Calculated properties

Crystal; Symmetry; Theory; Computed smallest direct gap [eV]
C16H11ISe; P1, #1; HSE06+D3; 1.940
C4H4O2; P21, #4; SOGGA11; 3.756
åkermanite (Ca2MgSi2O7); -; DFT-LDA; 5.099
CaLu2O4; Fd-3m, #227; DFT (PBEsol); 3.678